Within ωB97M-V/SMD//B3LYP-D4, the first intermediate in the aqueous cleavage of the Si-O bond of Si(OH)F2-OSiH3 (a cluster model of SiO2) by HF with H3O⁺ (3 further explicit waters, etchant at 1 mol/L, its parts already together, associative path; at this point: adduct) is found to have a Si-O Wiberg bond order (bond to the leaving group) of 0.64, an intrinsic atomic orbital charge on the central Si of 2.02 e and an intrinsic atomic orbital charge on the leaving O of -0.99 e. Within r2SCAN, a free-standing 1.17 nm thick (001) film of MoSi2 (I4/mmm) (9 atomic layers, both faces Si-terminated and cut 1.29 Å above the next Mo layer, with 9.7 H atoms/nm² adsorbed in an ordered layer on the top face) (remark: this method missed its lab check on elements' work functions) is found to have a work function (mean of the top and bottom faces) of 4.74 eV. A substitutional Ti impurity at the Zr site (Ti(Zr)) in monoclinic zirconia (P21/c, #14) was studied in r²SCAN with HSE06 band edges (remark: such peaks were too low in GaN; this method missed its lab check on levels), where its emission peak if radiative (hole capture at charge -1) equals 3.17 eV. The reaction N-H* + SiMe2(nOct)(NMe2) → N-SiMe2(nOct)* + HNMe2 (SiMe2(nOct)(NMe2) = (dimethylamino)dimethyl(octyl)silane) on a-Si3N4 with 4.3 NH2/nm² and 4.3 NH/nm² (cell footprint 2.33 nm²) was studied in r²SCAN+rVV10 (remark: one patch of a glass that a learned potential made; the slab has a lower form), where its Bader charge of the reacting H atom at the transition state equals 0.48 e and its Bader charge of the reacting Si atom at the transition state equals 2.94 e. Within transition-state theory on rev-vdW-DF2//r²SCAN+rVV10, butanethiol adsorbed on amorphous Ta2O5 with 4.7 OH/nm² (cell footprint 1.27 nm²) (remark: not checked against measurements; one patch of a glass that a learned potential made; the slab has a lower form) is found to have a Arrhenius activation energy of molecular desorption (250 °C) of 1.02 eV, a log10 of the rate constant of molecular desorption in s⁻¹ (150 °C) of 6.0, a log10 of the rate constant of molecular desorption in s⁻¹ (250 °C) of 8.4, a log10 of the rate constant of molecular desorption in s⁻¹ (350 °C) of 9.9 and a log10 of the rate constant of molecular desorption in s⁻¹ (450 °C) of 11.0. Within HSE06 on r²SCAN geometries, one additional In atom in an amorphous SiO2 network carrying one OH group per six Si atoms (charge 0 e, most stable site in each amorphous cell, cell-averaged) (remark: not checked against measurements; the glass is a bond-switching model) is found to have a solution energy (against a free In atom) of 0.00 eV. Within r²SCAN+rVV10, Mg and Hf co-doped wurtzite GaN (16.7% and 16.7% of cation sites, respectively) ((0001) film, +2% epitaxial strain, one Ga32Mg8Hf8N48 SQS supercell, single-domain state) (remark: this method missed its lab check) is found to have a piezoelectric constant d33,f of a clamped film (along its normal) of 11.33 pm/V. Within RPBE//rev-vdW-DF2, the reaction SiCl3N(C(CH3)(NCH3))(CH3)* → SiCl2N(C(CH3)(NCH3))(CH3)* + Cl* on Si-terminated IrSi(011) (axes b < a < c) (remark: DFT didn't follow the whole path) is found to have an energy of the transition state relative to the gas-phase reactant of 0.85 eV. Within ωB97M-V//r²SCAN+rVV10, Si2Cl6/α-Al2O3(0001) (clean surface) (coverage 0.73 per nm², reacted: split into Si2Cl5 (on Al and O) and Cl (on Al), 2 Si-Cl bonds opened and 1 Si-Cl bond formed) (remark: not checked against measurements; other products may be lower) is found to have a reactive adsorption energy from the gas (negative if exothermic) of -3.40 eV. the third transition state in the aqueous cleavage of the Si-Si bond of SiH2(OH)-SiF3 (a cluster model of silicon) by water (3 further explicit waters, in pure water, associative path; at this point: Si-Si breaks) was studied in ωB97M-V/SMD//B3LYP-D4, where its Si-Si Wiberg bond order (bond to the leaving group) equals 0.48, its intrinsic atomic orbital charge on the central Si equals 1.16 e and its intrinsic atomic orbital charge on the leaving Si equals 1.22 e. Within r2SCAN, a substitutional Sb impurity at the Cd site (Sb(Cd)) in zinc-blende cadmium sulfide (F-43m, #216) is found to have a distance from the Sb atom to its nearest neighbour, S (charge +3) of 2.37 Å, a displacement of the Sb atom from the lattice site (charge +3) of 0.00 Å, a distance from the Sb atom to its nearest neighbour, S (charge +2) of 2.50 Å and a displacement of the Sb atom from the lattice site (charge +2) of 0.03 Å. CH3O adsorbed on Rh(211) was studied in rev-vdW-DF2 (remark: this method missed its lab check), where its formation energy (against CH4(g), H2O(g) and H2(g)) equals 0.40 eV.